Hf2SnS5Se [P3m1], substitutional tellurium on the selenium site, 1 in 4 by r2SCAN+D3(BJ) -> substitution energy E_sub 1.01 eV
Y7TaIr6Au2 [I4/mmm], middle pair by SevenNet-l3i5 (machine-learned potential) -> pairwise interaction energy ΔE_int (positive = repulsive) 0.055 eV
ScCuIn [P-62m], (10-10) surface plane, 6.3 Å film by HISS -> E_vac − E_F 3.90 eV
ordered In0.4Ga0.6As0.8Sb0.2 [F222], substitutional zinc on the indium site, 1 in 6 by HSE -> substitution energy E_sub 0.16 eV
CaYPt4In2 [P-6m2], (11-20) surface plane, 4.5 Å film by GGA-PBEsol -> density of states N(E) averaged over approximately E_F ± 0.2 eV 0.516 states/eV per atom
CoPbO6At [P312], neutral hydrogen interstitial, 27-atom cell by r²SCAN -> maximum host-atom displacement Δr_max 0.042 Å
LaCrS3 [Pnma], (001) surface plane, 13.0 Å film by HISS -> maximum site-projected spin moment 3.043 μ_B
Al2V2O7 [C2/c] by GW (G0W0 from r2SCAN) -> calculated electronic band gap 1.75 eV
FeNiMn12Pd2 [Amm2] by MACE-MPA-0 (machine-learned potential) -> bulk modulus K 119 GPa
Sc4CoPd2Zn [R-3m] by HSE12s -> density of states N(E) averaged over approximately E_F ± 0.4 eV 0.461 states/eV per atom
LaY3O6 [R3] by r²SCAN -> calculated widest gap in the density of states around E_F 4.786 eV, calculated electronic gap between occupied and empty levels 4.786 eV
ZrAg2In [Fm-3m] by r2SCAN+SOC -> calculated electronic band gap 0.00 eV
TaPtTe5 [Cmcm], neutral hydrogen interstitial, 42-atom cell by vdW-DF -> density of states N(E) averaged over approximately E_F ± 0.4 eV 0.277 states/eV per atom
SrMg2Sn2 [P4/nmm], (100) surface plane, 4.7 Å film by r2SCAN+rVV10 -> E_vac − E_F 3.40 eV
RuNi4 [Immm], (010) surface plane, 7.1 Å film by BEEF-vdW -> density of states N(E) averaged over approximately E_F ± 0.2 eV 1.878 states/eV per atom
VWO5 [P1] by r²SCAN -> magnetic moment 0.14 μB/atom
PbCdSn2S4 [C2/m] by GGA-PBEsol -> average distance d_avg from S to the 6 nearest atoms 2.862 Å
CaHf3N4 [P63/mmc] by SevenNet-l3i5 (machine-learned potential) -> modulus of rigidity (Hill average) 97.25 GPa, E_Hill 251.7 GPa, elastic stiffness constant C11 358.6 GPa, elastic stiffness constant C12 146.7 GPa, elastic stiffness constant C13 127.3 GPa, elastic stiffness constant C33 320.1 GPa
Ba2YO3F [P4/nmm], (100) surface plane, 8.7 Å film by BLYP -> valence band maximum below the vacuum level 3.11 eV
orthorhombic Cu2CdGeSe4 by HSE -> formation energy from the elements -0.47 eV atom⁻¹
NbRh [P2/m], substitutional hafnium on the niobium site (site 1 of 2), 1 in 12 by r²SCAN (remark: doubtful: the cells may differ in a second way, such as a distortion that only some of them made, so their differences needn't come from the stated change) -> substitution energy E_sub -0.84 eV
MgHg3Zn2S6 [Cm], As substituting for S (next to 2 Hg and 2 Zn), 1 in 18 by GGA-PBEsol (remark: doubtful) -> total magnetization of the cell 0.249 μ_B, maximum site-projected spin moment 0.042 μ_B
ScZrPSe [R3m], (11-20) surface plane, 7.3 Å film by HSE -> E_vac − E_F 3.41 eV
LaZrPd2 [P4/mmm] by GGA-PBEsol (remark: without LO-TO splitting) -> highest phonon wavenumber at q = 0 (without LO–TO splitting) 172 cm⁻¹
Sc4Pt3Ga [R-3m], (11-20) surface plane, 11.6 Å film by GGA-PBEsol -> E_vac − E_F 3.76 eV
Hf4NiGe [I422], (100) surface, 9.7 Å film by HSE (remark: doubtful: it includes the strain energy of another functional's geometry) -> surface energy 2.23 J/m2
RuNi5 [Pmmn], (001) surface plane, 10.0 Å film by r2SCAN+rVV10 -> surface energy 2.93 J/m2
Sr3VN3 [Cmcm] by PBEsol+DMFT -> maximum PM-phase persistent d-shell moment 0.000 μ_B, largest instantaneous d-electron local moment 1.531 μ_B
VCrFe10Pd4 [Cmmm] by GGA-PBEsol (remark: doubtful) -> bulk modulus K 198 GPa
La4PdPt3Si4 [C2] by MACE-MPA-0 (machine-learned potential) -> transverse sound velocity v_t of the polycrystalline aggregate 1.832 km/s, Debye temperature from elastic constants 216.8 K
ordered NaSbSe1.5S0.5 [Pm] by GGA-PBEsol -> median photon energy hν for optical transitions 3.156 eV, NaSbSe2–NaSbS2 mixing energy (R-3m endmembers as reference) 4.094 meV/atom
PbSn2ZnS4 [P1] by HSE -> calculated widest gap in the density of states around E_F 1.605 eV, calculated electronic gap between occupied and empty levels 1.605 eV